When the initial uptake of MoO2Cl2 after the inhibitor bis(dimethylamino)dimethylsilane (100 Pa; a layer with a one-molecule gap in each cell wherever it stays) on bare Mo(110) vs. AlN(0001), surface Al atoms ¾ NH2-capped and ¼ NH3-capped (10 Pa precursor partial pressure) is calculated with transition-state theory on rev-vdW-DF2//r2SCAN+rVV10 (no better than guessing on published processes) (remark: this method missed its lab check on sticking probabilities; first steps on ideal surfaces, not a film's selectivity; the limits are for a further step that takes 1 s or no time; this approach missed its lab check on selectivity; uptake on AlN is rough; uptake on Mo(110) is rough), the lower limit of log10 of the uptake rate on Mo(110) over that on AlN (250 °C) is 3.9, the lower limit of log10 of the uptake rate on Mo(110) over that on AlN (400 °C) is 4.4, the lower limit of log10 of the uptake rate on Mo(110) over that on AlN (550 °C) is 4.6, the upper limit of log10 of the uptake rate on Mo(110) over that on AlN (250 °C) is 7.1, the upper limit of log10 of the uptake rate on Mo(110) over that on AlN (400 °C) is 6.8 and the upper limit of log10 of the uptake rate on Mo(110) over that on AlN (550 °C) is 6.6.